Calculated properties

Nb<sub>3</sub>Au<sub>2</sub> [I4/mmm] was studied in DFT-r2SCAN, where its formation enthalpy equals -0.19 eV atom⁻¹.
Within r²SCAN+rVV10, NaInSe<sub>2</sub> [I-42d] is found to have a formation enthalpy of -0.97 eV atom⁻¹.
When AgO (P21/c) is measured, the formation enthalpy is -12.15 kJ/mol (298 K). Within DFT-r2SCAN, AgO [Fm-3m] is found to have a formation enthalpy of -0.04 eV atom⁻¹.
Ba<sub>2</sub>FeAuO<sub>5</sub> [Pmmm] was studied in DFT-r2SCAN, where its formation enthalpy equals -1.94 eV atom⁻¹.
Experiment gives V2O5 (orthorhombic, Pmmn) a formation enthalpy of -1551 kJ/mol (298 K). Within DFT-r2SCAN, V2O5 [Fdd2] is found to have a formation enthalpy of -2.43 eV atom⁻¹.
Within DFT-PBE, TaMoRu4B4 [P1] is found to have a formation enthalpy of -0.39 eV atom⁻¹.
Ba5Ca3Nb9O27 [R3] was studied in DFT-r2SCAN, where its formation enthalpy equals -3.08 eV atom⁻¹.
Within DFT-HSE06, Li<sub>7</sub>NTe<sub>2</sub> [Fd-3m] is found to have a formation enthalpy of -0.62 eV atom⁻¹.
Within r²SCAN+rVV10, CaCd<sub>2</sub>As<sub>2</sub> [P-3m1] is found to have a formation enthalpy of -0.74 eV atom⁻¹.
TlInSiTe4 [I-4] was studied in DFT-r2SCAN, where its formation enthalpy equals -0.30 eV atom⁻¹.
AgPbOBr [P4/nmm] was studied in r²SCAN+rVV10, where its formation enthalpy equals -0.85 eV atom⁻¹.
Within DFT-r2SCAN, NaMgP [P4/nmm] is found to have a formation enthalpy of -0.77 eV atom⁻¹.
Cs<sub>4</sub>(N<sub>3</sub>)<sub>3</sub>Br [Im-3] was studied in DFT-r2SCAN, where its formation enthalpy equals -0.45 eV atom⁻¹.
Na2Sm3Hg2Tl2 [I4/mmm] was studied in DFT-r2SCAN, where its formation enthalpy equals -0.40 eV atom⁻¹.
Within DFT-r2SCAN, LiNb<sub>2</sub>O<sub>5</sub> [Cc] is found to have a formation enthalpy of -2.72 eV atom⁻¹.
Hf5Ga3H [P63/mcm] was studied in DFT-r2SCAN, where its formation enthalpy equals -0.52 eV atom⁻¹.
Within DFT-r2SCAN, Cs<sub>2</sub>AgLaF<sub>6</sub> [Fm-3m] is found to have a formation enthalpy of -3.15 eV atom⁻¹.
CaPdP [P-6m2] was studied in DFT-r2SCAN, where its formation enthalpy equals -1.12 eV atom⁻¹.
Within r²SCAN+rVV10, CsSnSb [Pnma] is found to have a formation enthalpy of -0.40 eV atom⁻¹.
Within DFT-r2SCAN, LiPd5Se [P4/mmm] is found to have a formation enthalpy of -0.28 eV atom⁻¹.
Within DFT-r2SCAN, Ac<sub>3</sub>Sn [Pm-3m] is found to have a formation enthalpy of -0.40 eV atom⁻¹.
Ca2Y3Ge3 [P63/mcm] was studied in DFT-r2SCAN, where its formation enthalpy equals -0.85 eV atom⁻¹.
Within DFT-r2SCAN, LiMgNiIn [F-43m] is found to have a formation enthalpy of -0.26 eV atom⁻¹.
Within r²SCAN+U+rVV10, Tl<sub>2</sub>MnVBr<sub>6</sub> [P2<sub>1</sub>/c] is found to have a formation enthalpy of -1.10 eV atom⁻¹.
When BeF2 (α (hexagonal, α-quartz type)) is measured, the formation enthalpy is -245.4 kcal/mol (298 K, calorimetry plus transition enthalpy). Within r²SCAN+U, rutile-type BeF<sub>2</sub> (spin polarisation off) is found to have a formation enthalpy of -3.25 eV atom⁻¹.
Ni<sub>2</sub>Al<sub>2</sub>Ge [P-3m1] was studied in DFT-r2SCAN, where its formation enthalpy equals -0.47 eV atom⁻¹.
Within DFT-HSE06, HgZn<sub>3</sub>Se<sub>4</sub> [Pmm2] is found to have a formation enthalpy of -0.73 eV atom⁻¹.
Nb2AlB2 [Cmmm] was studied in DFT-r2SCAN, where its formation enthalpy equals -0.59 eV atom⁻¹.
Within DFT-r2SCAN, RbNaMg<sub>2</sub>F<sub>6</sub> [Cmc2<sub>1</sub>] is found to have a formation enthalpy of -3.50 eV atom⁻¹.
Within DFT-r2SCAN, LaRuP [I4<sub>1</sub>md] is found to have a formation enthalpy of -1.06 eV atom⁻¹.
TlH3S2 [Pmc21] was studied in r²SCAN+rVV10, where its formation enthalpy equals -0.20 eV atom⁻¹.
Cs2CaHfO4 [P21/m] was studied in DFT-r2SCAN, where its formation enthalpy equals -2.77 eV atom⁻¹.